First-principles data

C12H16GaNO5W [P-1] / r2SCAN+rVV10 / formation energy from the elements -0.29 eV per atom
Sc2Mn3 [Cmce] / r²SCAN / formation energy from the elements 0.03 eV per atom
Zr2NbB6 [P6/mmm] / r²SCAN / formation energy from the elements -0.96 eV per atom
Ag2InSe3 [Cc] / r2SCAN+rVV10 / formation energy from the elements -0.30 eV per atom
La2SnBi6 [C2/m] / r2SCAN+rVV10 / formation energy from the elements -0.51 eV per atom
Y6Ir5Ag [Immm] / r²SCAN / formation energy from the elements -0.79 eV per atom
ZrNbGe [Pnma] / r²SCAN / formation energy from the elements -0.76 eV per atom
RbTlCuCl5 [C2/c] / r2SCAN+rVV10 / formation energy from the elements -1.24 eV per atom
Mg2Co3Ga5 [C2/c] / r²SCAN / formation energy from the elements -0.10 eV per atom
PtZnAl4 [I41/amd] / r²SCAN / formation energy from the elements -0.52 eV per atom
Tl3La(BO3)4 [R32] / r²SCAN / formation energy from the elements -2.08 eV per atom
BaPm2PtO5 [P4/mbm] / r²SCAN / formation energy from the elements -2.90 eV per atom